First-principles data

Mg₃Ir₂PtIn₃ (P-62m) by hybrid DFT (HSE06) → calculated bandgap energy 0.00 eV
Rb₃HCl₂, (11-20) surface slab, about 9 Å thick ({110} on the underlying cubic axes) by HSEsol → calculated bandgap energy 3.63 eV